Calculated properties

RPBE//rev-vdW-DF2 gives the reaction Ru(dmbd)(CO)3* + O* → Ru(CH3C(CH2)C(CH2)CH2)(CO)3* + OH* on Ru(10-15) (dmbd: 2,3-dimethylbutadiene) (remark: this method puts whole depositions too far uphill) a ΔE_rxn (species adsorbed separately) of 0.03 eV.